We ran DFT-r2SCAN on CuAg₂ (I4/mmm, No. 139) and found that its ħω_p (intraband, unscreened) is 8.62 eV, its lowest unscreened intraband plasma energy over electric-field directions is 8.31 eV, its −Re(ε)/Im(ε) at a wavelength of 633 nm is 5.6, its α_s (opaque sample) is 14 %, its luminous transmittance T_lum for a 10 nm thin film is 55 % and its spectral width of the hyperbolic regime is 0.00 eV.

When Ca₂PtZn (Amm2, No. 38) is calculated with DFT-r2SCAN, the ħω_p (intraband, unscreened) is 4.30 eV, the lowest unscreened intraband plasma energy over electric-field directions is 3.46 eV, the position of the lowest plasmon resonance is 7.05 eV, the −Re(ε)/Im(ε) at a wavelength of 633 nm is 0.26, the α_s (opaque sample) is 41 % and the luminous transmittance T_lum for a 10 nm thin film is 38 %.

We ran DFT-r2SCAN on La3Ir2PdSn3 (P-62m) and found that its ħω_p (intraband, unscreened) is 2.95 eV, its lowest unscreened intraband plasma energy over electric-field directions is 2.35 eV, its position of the lowest plasmon resonance is 13.67 eV, its α_s (opaque sample) is 47 %, its luminous transmittance T_lum for a 10 nm thin film is 24 % and its spectral width of the hyperbolic regime is 0.00 eV.

When Ca₂YZn₄Ge₄ (Immm, No. 71) is calculated with DFT-r2SCAN, the ħω_p (intraband, unscreened) is 3.58 eV, the lowest unscreened intraband plasma energy over electric-field directions is 2.18 eV, the position of the lowest plasmon resonance is 14.16 eV, the α_s (opaque sample) is 52 %, the luminous transmittance T_lum for a 10 nm thin film is 25 % and the spectral width of the hyperbolic regime is 0.00 eV.

When LiRhH₃ (Pm3̄m, No. 221) is calculated with DFT-r2SCAN, the ħω_p (intraband, unscreened) is 6.55 eV, the position of the lowest plasmon resonance is 3.91 eV, the above-plasmon transparency window width is 0.00 eV, the −Re(ε)/Im(ε) at a wavelength of 633 nm is 0.93, the α_s (opaque sample) is 31 % and the luminous transmittance T_lum for a 10 nm thin film is 56 %.

When Ni₂Rh₅Pt (I4/mmm, No. 139) is calculated with DFT-r2SCAN, the ħω_p (intraband, unscreened) is 6.91 eV, the lowest unscreened intraband plasma energy over electric-field directions is 6.83 eV, the position of the lowest plasmon resonance is 8.49 eV, the −Re(ε)/Im(ε) at a wavelength of 633 nm is 0.97, the α_s (opaque sample) is 20 % and the luminous transmittance T_lum for a 10 nm thin film is 13 %.

We ran DFT-r2SCAN on Hf2Pd9Zn (P4/mmm) and found that its ħω_p (intraband, unscreened) is 3.81 eV, its lowest unscreened intraband plasma energy over electric-field directions is 2.79 eV, its position of the lowest plasmon resonance is 9.47 eV, its α_s (opaque sample) is 45 %, its luminous transmittance T_lum for a 10 nm thin film is 12 % and its spectral width of the hyperbolic regime is 0.00 eV.

We ran DFT-r2SCAN on VNi₅In (P4/mmm, No. 123) and found that its ħω_p (intraband, unscreened) is 2.15 eV, its lowest unscreened intraband plasma energy over electric-field directions is 1.93 eV, its position of the lowest plasmon resonance is 11.25 eV, its −Re(ε)/Im(ε) at a wavelength of 633 nm is 0.20, its α_s (opaque sample) is 32 % and its luminous transmittance T_lum for a 10 nm thin film is 12 %.

We ran r²SCAN+rVV10 on Nb₂S (P4/nmm, No. 129) and found that its ħω_p (intraband, unscreened) is 3.68 eV, its lowest unscreened intraband plasma energy over electric-field directions is 2.24 eV, its position of the lowest plasmon resonance is 22.27 eV, its −Re(ε)/Im(ε) at a wavelength of 633 nm is 0.04, its α_s (opaque sample) is 41 % and its luminous transmittance T_lum for a 10 nm thin film is 25 %.

We ran DFT-r2SCAN on CaYPdCu (Amm2, No. 38) and found that its ħω_p (intraband, unscreened) is 4.17 eV, its lowest unscreened intraband plasma energy over electric-field directions is 3.37 eV, its position of the lowest plasmon resonance is 11.23 eV, its −Re(ε)/Im(ε) at a wavelength of 633 nm is 0.46, its α_s (opaque sample) is 38 % and its luminous transmittance T_lum for a 10 nm thin film is 36 %.

We ran DFT-r2SCAN on Ba₂AgAu₄Zn₃ (P4̄m2, No. 115) and found that its ħω_p (intraband, unscreened) is 4.70 eV, its lowest unscreened intraband plasma energy over electric-field directions is 3.88 eV, its position of the lowest plasmon resonance is 7.64 eV, its −Re(ε)/Im(ε) at a wavelength of 633 nm is 0.46, its α_s (opaque sample) is 33 % and its luminous transmittance T_lum for a 10 nm thin film is 28 %.

We ran DFT-r2SCAN on ScCuAuAl (F4̄3m, No. 216) and found that its ħω_p (intraband, unscreened) is 5.08 eV, its position of the lowest plasmon resonance is 14.03 eV, its −Re(ε)/Im(ε) at a wavelength of 633 nm is 0.30, its α_s (opaque sample) is 43 %, its luminous transmittance T_lum for a 10 nm thin film is 33 % and its average interband contribution to Im(ε) in the 800–2500 nm range is 24.